First-principles data

4H-SiC, $\mathrm{Vac_{C}}$–$\mathrm{P_{Si}}$ complex, Si at the h site, C at the k site, total moment 0 μB for q = +3 and 1 μB for q = +2, metastable geometry for q = +2 | DD-r2SCAN + one-dimensional multiphonon theory with HSE06 coupling (remark: the pair isn't bound at some charges; the repulsion is overstated; such values missed their lab check badly, and real capture can be far faster) | direct multiphonon capture cross-section at 300 K (hole capture at charge +2): 3e-19 cm²